Calculated properties

Compound, Space group, Case, Functional, Result
W3CoB3, Cmcm, "(010) facet, non-spin-polarized", r²SCAN, surface formation energy 3.54 J/m²
NbTe2 (niobium(IV) telluride), P-6m2, gap: HSE06, "Meep, on r2SCAN+rVV10", best focus (BF) difference between two pitches on the photomask 9.8 nm; contrast of the reticle's dense line/space pattern 94.5 %
Sc2SbS, Pnma, -, the RPA on the rivals' mixture (on r2SCAN's orbitals), RPA energy with respect to decomposition products -22 meV/atom
W3Al2Si4, C2, -, "the Boltzmann equation for a metal (on r2SCAN's electron-phonon coupling, with PBEsol's spin-orbit correction)", "electron λ_mfp (300 K, r2SCAN, any SOC correction applied) 6.0 nm; ρph(300 K) 49.44 μΩ-cm; r2SCAN resistivity of a square wire of width 8 nm at 300 K, including any spin-orbit correction 39.4 μΩ-cm; r2SCAN Drude scattering time τ of electrons at 300 K, including any SOC correction 13.3 fs; maximum-to-minimum directional resistivity ratio from r2SCAN with any spin-orbit coupling correction 3.01; ρph(300 K) along the best-conducting direction (r2SCAN, SOC-corrected where applicable) 29.27 μΩ-cm"